DFT results

Task: estimate the HSE03 result for MgHg3Te4 (space group P-43m, #215) (remark: doubtful: it includes the strain energy of another functional's geometry).
Answer: alloy formation enthalpy from the F-43m parent compounds MgTe and HgTe 10.57 meV atom⁻¹